Calculated properties

## NiFe (Pm-3m)
PBE results
remark: doubtful: the cell is unstable against strain in DFT
C11: 119.3 GPa
C12: 202.5 GPa
C44: 81.31 GPa

## B2NSb (P-6m2), same cell size and shape as B2NAs
rVV10 results
remark: doubtful
C11: 202.9 GPa
C12: 746.8 GPa
C13: 29.12 GPa
C33: 32.24 GPa
C44: -20.37 GPa

## W7Ta (P-4m2)
GFN1-xTB (tight binding) results
C11: 698.0 GPa
C12: 103.9 GPa
C13: 102.0 GPa
C33: 724.8 GPa
C44: 0.12 GPa

## PdAl2 (Fm-3m)
EAM (force field) results
C11: 65.15 GPa
C12: 82.07 GPa
C44: -43.91 GPa